| crystal | space group | system | functional | result |
|---|---|---|---|---|
| AgAsCO | #11 | - | r²SCAN+D3(BJ) | density 4.287 g/cm³; mean distance to the nearest neighbour 1.668 Å; lattice constant a 4.603 Å; lattice constant b 5.788 Å; β of the conventional cell 100.5 °; mean distance from the As site to its first shell of neighbours 1.803 Å |
| Ti3In | #223 | - | GGA-PBEsol | density of states within about 0.2 eV of the Fermi level 1.286 states/eV per atom |
| Cd3ZnSe4 | I-42m | - | MACE-MPA-0 (machine-learned potential) | volume 28.5 Å³ per atom |
| CsTlGeCl5Br | Imm2 | - | r²SCANh | calculated smallest direct gap 2.853 eV |
| In4BP3Sb2 | #8 | - | r²SCAN+rVV10 | volume 25.4 Å³ per atom |
| Ag2Al2STeSe2 | #5 | under biaxial strain of -1% in the (001) plane | PET-OMAD-S (machine-learned potential) | energy relative to the unstrained cell 1.135 meV/atom; mean in-plane stress, positive in tension -0.729 GPa |
| Ti2Pt2PbSi | #115 | - | LAK | calculated band gap 0.96 eV |
| MgCd2S3 | #164 | under biaxial strain of -1.5% in the (0001) plane | r²SCAN+D4 | energy relative to the unstrained cell 4.582 meV/atom; mean in-plane stress, positive in tension -2.403 GPa |